Calculated properties

decomposition of chemisorbed or physisorbed CH₃CH to surface-bound CH₃C and H on Co/Si-terminated CoSi(100) | RPBE//rev-vdW-DF2 (remark: not checked against measurements) | reaction energy (each species adsorbed separately): 0.42 eV